Calculated properties

r2SCAN run on Ga5N2As2Sb (Cm) finished: mean bond length at the N site for 4-fold coordination = 2.078 Å